First-principles data

Q: What does r2SCAN meta-GGA give for Ca(PF6)2 [R-3]?
A: The computed E_g is 8.46 eV.

Task: estimate the r2SCAN meta-GGA result for NbP2 [C2/m].
Answer: computed E_g 0.00 eV